DFT results

With PBEsol+DMFT, we obtain for GaMoO4 (I41md, no. 109) a maximum dynamically screened moment of a d shell in the paramagnetic state of 0.878 μB and a largest equal-time local magnetic moment of any d shell of 1.657 μB.
With rVV10, we obtain for CdI6Sn2 (C2/m, no. 12) an atomic volume of 40 Å³/atom.
Calculations on a neutral missing C atom in C2N2NbTi3 (Cmmm, no. 65) (32-atom cell) with r²SCAN yield a density of states within about 0.4 eV of the Fermi energy of 0.370 states/eV per atom.
Calculations on the (11-20) ordered In0.6Ga0.4As0.8Sb0.2 surface (R3m, no. 160) (6.4 Å film) with r²SCAN+rVV10 yield an electron affinity χ of 4.5 eV.
Calculations on the (001) InIrO4 surface (P2/c, no. 13) (10.6 Å film) with optB86b-vdW yield a density of states within about 0.2 eV of the Fermi energy of 0.728 states/eV per atom.
With PET-OMat-S (machine-learned potential), we obtain for Ge3PbSTe3 (Cm, no. 8) an isotropic shear modulus μ (Hill approximation) of 11.93 GPa, an aggregate Young's modulus Y (VRH) of 31.43 GPa, a frequency of the highest optical mode at Γ in the computed cell of 204.2 cm^-1, a Poisson's ratio (Voigt–Reuss–Hill average) of 0.318, a polycrystalline longitudinal sound velocity of 2.712 km s⁻¹ and a transverse acoustic velocity vT in polycrystalline form of 1.401 km s⁻¹.
Calculations on Bi-site Sb in BiNbTi6 (Amm2, no. 38) (1 in 4) with GGA-PBEsol yield an energy of substitution of -0.9 eV.
Calculations on an isolated sheet of ordered HfS1.5Se0.5 (Pm, no. 6) (2 layers) with HISS+SOC yield a conduction-band effective mass of 0.41 m_0.
With HISS, we obtain for the (010) ordered Hg0.5Zn0.5S surface (Pna21, no. 33) (4.0 Å film) an ionization potential of 7.0 eV.
With PET-OMat-S (machine-learned potential), we obtain for AlN4Y3 (Pm-3m, no. 221) an atomic volume of 14 Å³/atom.
With HSE, we obtain for the (11-20) ordered Hf0.5Zr0.5N surface (P63/mmc, no. 194) (6.3 Å film) (remark: doubtful: it includes the strain energy of another functional's geometry) an E_surf of 2.7 J m⁻².
With GGA-PBEsol, we obtain for the (100) Fe4NiPt4 surface (I4/mmm, no. 139) (8.1 Å film) a magnetic moment per atom of 1.6 μ_B/atom.
With WC, we obtain for In-site Ni in WZ InP (1 in 18) (remark: doubtful: it includes the strain energy of another functional's geometry) an energy of substitution of 1.5 eV.
With GGA-PBEsol, we obtain for a neutral missing Co atom in Co2Fe9Pt (P4/mmm, no. 123) (24-atom cell, from the pure elements) a defect formation enthalpy ΔHf of 2.0 eV.
Calculations on NiPtSr6 (P-31c, no. 163) with BEEF-vdW yield a density of states within about 0.4 eV of the Fermi energy of 0.679 states/eV per atom.
Calculations on Ge2ScY (Pmc21, no. 26) with PET-MAD-S 1.6 (machine-learned potential) yield a formation energy per atom of -0.9 eV per atom.